Formula; Space group; Method; Result
UCdNa₂Br₈; P2/m; r2SCAN+U; "energy above the convex hull 42 meV/atom; mass per unit volume 4.40 g/cm3"
WTl₂Cl₂F₄; C2/m; r2SCAN+U shifted to the HSE06 gap; "index of refraction at 589 nm for light polarized 25° from the c-axis 1.93; RI at 589 nm (along b) 1.98; index of refraction at 589 nm along a principal axis tilted 21° from a 2.03"
Sn₃Hf₅O; P6₃/mcm; DFT-r2SCAN; ΔEf -0.93 eV atom⁻¹
Na4MnCr3Se8; R-3m; DFT-r2SCAN; atomic volume 20.9 Å³ per atom
AgTiHf₂; P4/mmm; DFT-r2SCAN; "absolute value of eQV_zz/h at the titanium nucleus 1.94 MHz; highest NQR transition frequency for Ti 0.415 MHz; main component Vzz of the EFG tensor at Ag -4.68 ×10²¹ V/m²; EFG asymmetry parameter η at the Ag site 0.00"
AlInZnTe₂Se₂; C2; r2SCAN+rVV10 shifted to the HSE06 gap; "refractive index at 589 nm normal to the ab plane 2.93; RI at 589 nm (along b) 2.94; n (E ∥ a, λ = 589 nm) 3.34"
Ta₂AmO₇; C2/m; DFT-r2SCAN; "electron effective mass along the b axis 2.4 m₀; electron effective mass me* along the a direction 26 m₀"
GdLiO₂; Pnma; r2SCAN shifted to the HSE06 gap; "static index of refraction (electronic only) 1.88; optical permittivity ε_opt 3.53; refractive index n (λ = 589 nm) 1.91; birefringence Δn at long wavelengths 0.072; 589 nm birefringence 0.078; Abbe number Vd 43"
WNaKCl₆; P3̄1c; r2SCAN+U+rVV10; average tungsten spin moment with its induced spin polarisation included 2 μB
fluorite-type Al₂Cu; Fm3̄m; DFT-r2SCAN; "mean Bader effective charge QB of Cu -3.08 e; mean Bader effective charge QB of Al 1.54 e"
Co₆Fe₅Si; Immm; DFT-HSE06; calculated VBM–CBM gap 0.00 eV
Hg₃Tl₂Br₈; C2/m; r2SCAN+rVV10; "nearest-neighbour bond length d(Hg–Br) 2.46 Å; nearest-neighbour bond length d(Tl–Br) 3.29 Å"